MgHg2S3 [Cm], Cm order / PET-OMAD-S (machine-learned potential) / transverse elastic wave velocity in the polycrystal 1.620 km s⁻¹ / Debye temperature Θ_D from the average sound velocity 187.8 K
HgMg2Te3 [Imm2] / r2SCAN / transverse elastic wave velocity in the polycrystal 1.637 km s⁻¹ / Debye temperature Θ_D from the average sound velocity 168.4 K
triclinic CoMn2NbO6 [P1, #1] / r2SCAN / transverse elastic wave velocity in the polycrystal 3.155 km s⁻¹ / Debye temperature Θ_D from the average sound velocity 475.6 K
ScGaInYN4 [Pm] / r2SCAN / transverse elastic wave velocity in the polycrystal 2.984 km s⁻¹ / Debye temperature Θ_D from the average sound velocity 406.7 K
tetragonal SrAg6Si2 [P4/mmm, #123], on the lattice of CaAg6Si2 / PBEsol (remark: doubtful) / transverse elastic wave velocity in the polycrystal 2.305 km s⁻¹ / Debye temperature Θ_D from the average sound velocity 294.8 K
AgCu2MnSe4 [Aem2] / MACE-MPA-0 (machine-learned potential) / transverse elastic wave velocity in the polycrystal 1.490 km s⁻¹ / Debye temperature Θ_D from the average sound velocity 176.1 K
orthorhombic PdZn [Pmmn, #59] / HSE06 / transverse elastic wave velocity in the polycrystal 1.720 km s⁻¹ / Debye temperature Θ_D from the average sound velocity 236.7 K
tetragonal Sr2Co3Sb4 [P-4m2, #115] / PBEsol / transverse elastic wave velocity in the polycrystal 2.311 km s⁻¹ / Debye temperature Θ_D from the average sound velocity 272.4 K